Calculated properties

compound, symmetry, case, functional, work function [eV]
(010) monoclinic Ta7N9 surface, "C2/m, monoclinic", -, r2SCAN, 3.16
(001) tetragonal Bi2Ni5Ta surface, "I4/mmm, tetragonal", no spin, r²SCAN+rVV10, 4.73
(201) orthorhombic Zn3Pt surface, "Pmmn, orthorhombic", -, r2SCAN, 4.57
SrCoGe3, I4mm, "(100) surface, no spin", r2SCAN, 3.73
(10-10) trigonal Ru2Zr8N5 surface, "P-3m1, trigonal", -, r2SCAN, 3.45
(110) tetragonal Fe4SiBi2 surface, "I4/mcm, tetragonal", -, r2SCAN, 4.32
(100) epsilon-SnCu3 surface, "Pmmn, orthorhombic", -, r²SCAN+rVV10, 4.73
(110) tetragonal BiSnIn2 surface, "P4mm, tetragonal", -, r²SCAN+rVV10, 4.06
(100) orthorhombic SnAlPt4Ge2 surface, "Cmc21, orthorhombic", -, r2SCAN, 4.73
(113) tetragonal Pd5Y2Si2 surface, "P4/mmm, tetragonal", -, r2SCAN, 4.14
(013) orthorhombic SnNi2Nd2 surface, "Immm, orthorhombic", no spin, r2SCAN, 3.37
(101) orthorhombic TaHfBC surface, "Cmcm, orthorhombic", -, r2SCAN, 3.92